According to PBEsol, 4H-gold in P6₃/mmc has a calculated density of 19.24 g/cc, a unit-cell edge length a of 2.868 Å and a lattice parameter c of 9.546 Å. In the lab, Au (Fm-3m) shows a density of 19.32 g/cm³ (cast).